Simulation summary

| formula | space group | method | result |
|---|---|---|---|
| AuGaZrO₄ | C2/c | r2SCAN+rVV10 | volume 13 A^3/atom |
| NiV₂O₅ | P1̄ | r2SCAN+U | theoretical smallest direct gap 1.32 eV |
| NaAlTe₂ | I4̄2d | r2SCAN+rVV10 | volume 33 A^3/atom |
| TcTe2O6 | Pmmn | r2SCAN | modulus of elasticity in shear 35 GPa; modulus of elasticity in tension 89 GPa |